V_O with added N near the a-HfO2/a-SiO2 interface (model 2), within non-crystalline HfO2, 1.0 Å from interface no. 1 / DFT-r2SCAN (remark: one site in one model; a metastable level in HSE06; the same calculation in HSE06 missed its lab check) / defect level (+2/+1) above EV of a-HfO2 1.66 eV / defect level (+1/0) above EV of a-HfO2 0.52 eV
V_O + H near the interface of a-HfO2 on a-Al2O3, within non-crystalline HfO2, 1.9 Å from interface no. 1 / DFT-r2SCAN (remark: one site in one model; the same calculation in HSE06 missed its lab check) / defect level (+1/-1) above EV of a-HfO2 3.48 eV